Computed values

With SOGGA, we obtain for the (311) surface of Pd3Cu [Pm-3m] (11.5 Å film) a work function of 4.89 eV.

Calculations on the orthorhombic Rb3TaSe2Po2 (110) surface [Fmm2] (12.7 Å thick film) with HSE06 yield a surface energy of 0.15 J/m2.

Calculations on hexagonal yttrium indate [P63cm] with r2SCAN+rVV10 yield an energy of formation of -2.92 eV/atom.

With HSE06+D3(BJ), we obtain for a Br_S center (site 2 of 3) in monoclinic ordered ZrS1.5Te0.5 [C2/m] (site fraction 1/18) a computed widest gap near the Fermi level of 0.494 eV and a computed gap between filled and empty levels of 0.000 eV.

Calculations on trigonal AlAsSiS [P3m1] with r2SCAN+D3(BJ) yield an energy of formation of -0.59 eV/atom.

Calculations on the rhombohedral CoNi2Cu (11-20) surface [R-3m] (6.2 Å thick film) with r2SCAN+rVV10 yield a net moment of 0.85 μB/atom.

Calculations on Sb substituting for Sn (4-fold site) in Ba2Ag4Sn3Bi [P-4m2] (1 in 12) with r2SCAN+SOC yield a substitution energy of -0.23 eV.

With HSE06, we obtain for a Bi_Pb center (site 2 of 2) in orthorhombic Pb3SnSe4 [Cmmm] (16.7% Bi-doped) a computed gap between filled and empty levels of 0.000 eV.